We ran binary-encounter-Bethe (BEB) theory on G0W0 levels//ωB97X-D3(BJ) on gaseous P(tBu) (name: (tert-butyl)phosphorus) (remark: not checked against measurements) and found that its σ_ion (total, electron impact, 70 eV) is 15.7 Å², its σ_ion (total, electron impact, 100 eV) is 14.9 Å², its σ_ion (total, electron impact, 200 eV) is 11.5 Å², its σ_ion (total, electron impact, 500 eV) is 6.56 Å² and its σ_ion (total, electron impact, 1000 eV) is 3.93 Å².
We ran PBEsol ΔSCF on r2SCAN geometries on beryllium at the boron position adjacent to a hydrogen interstitial in zinc-blende BAs (charge 0, atom: As with 1 H at 1.63 Å, 3 B at 2.06 to 2.07 Å and 1 Be at 2.44 Å, 1.6 Å from the defect) (remark: such values missed their lab check; one k-point can split like atoms by about 0.3 eV) and found that its As 3d BE shift vs. pristine crystal is 0.38 eV.
When an ordered monolayer of the thiol C6HF5S (R-SH → RS* + ½ H2, R = pentafluorophenyl) on (111) face of bare nickel (3.21 molecules per square nanometre, with 2 in the computational cell) is calculated with optB88-vdW on rev-vdW-DF2 geometries (remark: not checked against measurements), the reaction energy per molecule relative to the uncoated surface and gas-phase molecules (negative = favorable) is -2.07 eV.
When Ca on Ga's site next to a vacancy of O in beta-Ga2O3 (C2/m) (charge +2, spin 1/2, on the Ga site with 4 O at a mean 1.84 Å and the O site with 3 Ga at a mean 1.91 Å, about C1 symmetry, nucleus: Ga with 6 O at 1.92 to 2.08 Å, 2.06 Å from the atom with the most spin) is calculated with DD-PBE0 on HSE06 geometries (remark: the sign means little, as η is near 1), the nuclear quadrupole coupling constant (NQCC) of gallium-69 is -13.2 MHz.
We ran r2SCAN meta-GGA on an O atom (bonded to 1 In and 3 Zn; to 1 In and 4 Zn without the defect; 2.75 Å from the defect) at an O vacancy holding one H (charge -1; as H on metal; the missing O was bonded to 2 In and 1 Zn; nearest metals In at 1.8 Å, In at 1.9 Å, Zn at 2.2 Å, Ga at 3.3 Å and Zn at 3.5 Å) in amorphous InGaZnO4 (cooled at 3 K/ps) (remark: not checked against measurements; a learned potential made the glass; it may ionize in a larger cell; metals trap two of the electrons, and in HSE06 such forms are almost never as stable as charge +1; without the cell's charged background, about 0.2 eV higher per unit of positive charge; with the core hole its sign may differ) and found that its O 1s XPS binding energy shift (initial-state approximation) referenced to the mean of all O sites in the defect-free film is -0.24 eV and its initial-state ΔBE(O 1s) vs. the same atom without the defect is -0.47 eV.
When Cd on In's site next to Cd on In's site in zinc-blende InP (F-43m) (charge -1, spin 1/2, about C2v symmetry, nucleus: In with 4 P at 2.52 to 2.57 Å, 2.52 Å from the atom with the most spin, mean of 2 alike) is calculated with HSE06 hybrid DFT (remark: probably depends on the cell's size; the isotropic part lacks core polarization), the smallest-magnitude principal component of the indium-115 hyperfine interaction is -76.9 MHz, the principal ¹¹⁵In hyperfine coupling constant of intermediate magnitude is -77.8 MHz and the largest-magnitude principal component of the indium-115 hyperfine interaction is -82.3 MHz.
When the band of the bend of OH bonded to Hf (mixed with the torsion of OH bonded to Si; one mode per cell) at the reacting site after the step Hf-O-H* + AlMe3 → Hf-O-AlMe2* + CH4 (earlier: HfCl4 binds at O-H and loses Cl as HCl, then H2O replaces the grafted group's Cl with OH, releasing HCl (three times)) on α-cristobalite SiO2(101) with 4.9 single silanols per nm² (1.6 nm² cell) is calculated with r2SCAN+rVV10 (remark: the product may have lower forms; less sure, as it couples to atoms that were held), the contribution of the assigned motion to the band is 61 %.
When calcium at the yttrium position adjacent to fluorine at the oxygen position in cubic Y₂O₃ (#206) (most stable geometry for each charge state) is calculated with HSEsol (remark: not checked against measurements), the trace of the relaxation volume tensor for q = -1, E_F at the VBM is 4.8 Å^3 and the relaxation volume in charge state -1 with the Fermi level at the conduction band minimum is 0.5 Å^3.